First-principles data

Task: estimate the r²SCAN result for monoclinic AlGaIn₃P₅ in Cm.
Answer: lattice constant a 21.02 Å, lattice constant b 4.041 Å, lattice constant c 5.741 Å, density 4.220 g/cm³, mean distance to the nearest neighbour 2.425 Å and β of the conventional cell 105.8 °